HSE06 run on ScHfTaO6 in P-31c, no. 163, -1.5% biaxial strain in the (0001) plane finished: cell length a = 5.179 Å, c lattice constant = 9.214 Å, ρ_calc = 7.766 g cm⁻³, nearest-neighbor distance averaged over all atoms = 2.006 Å, minimum first-shell coordination distance d_min of Ta = 1.978 Å, longest Ta bond length in the first coordination shell = 1.978 Å
r²SCAN run on Bi2S3 in Pccn, +1.6% biaxial strain in the (001) plane finished: cell length a = 5.709 Å, b = 16.01 Å, c lattice constant = 6.605 Å, ρ_calc = 5.657 g cm⁻³, nearest-neighbor distance averaged over all atoms = 2.588 Å, minimum first-shell coordination distance d_min of Bi = 2.573 Å; vs expt.: unstrained Bi2S3 (Pnma): density 7 g/cm³